- CsLiSe (P-6m2): PBEsol+D3(BJ) volume 28.2 Å³ per atom
- trigonal AlGa5N5As (#156): r2SCAN formation energy -0.48 eV per atom
- NbRu2 (I4/mmm): r2SCAN volume 15.1 Å³ per atom
- hexagonal Ni3In2Bi intermetallic (#191): PBEsol elastic constant C33 195.3 GPa, elastic constant C44 50.31 GPa, Poisson's ratio (Hill average) 0.331, longitudinal speed of sound in a polycrystal 4.214 km/s, transverse speed of sound in a polycrystal 2.119 km/s, elastic Debye temperature 273.3 K
- CsNa2H3 (Immm): RPA@r2SCAN formation energy -0.30 eV per atom
- orthorhombic B2NP (#26): rSCAN formation energy -0.44 eV per atom
- tetragonal Ba2HFCl2 (#115): optPBE-vdW lowest optical phonon at the zone centre (negative if imaginary) 78.16 cm⁻¹
- tetragonal CdAgCu intermetallic (#107): LDA formation energy 0.03 eV per atom